First-principles data

| Compound | Symmetry | Case | Theory | Remark | Result |
|---|---|---|---|---|---|
| monoclinic Cu2InGaSe2Te2 | C2 | - | HSE06 | - | computed Eg^dir 1.013 eV |
| montroydite (HgO) | - | +3.38% shear, axes [100] and [001] | rVV10 | without LO-TO splitting | highest-frequency Γ mode without LO–TO splitting 534 cm⁻¹ |
| monoclinic SiSe2F5 | C2/m | - | rVV10 | - | lowest Γ-point phonon frequency excluding acoustic modes (imaginary reported as negative) 50.08 cm⁻¹ |
| tetragonal WRuIr2 | P4/mmm | - | HSE06 | - | density of states N(E) averaged over approximately EF ± 0.2 eV 0.317 states/eV per atom; mean magnitude of the group velocity on the Fermi surface 6.973 10⁵ m/s |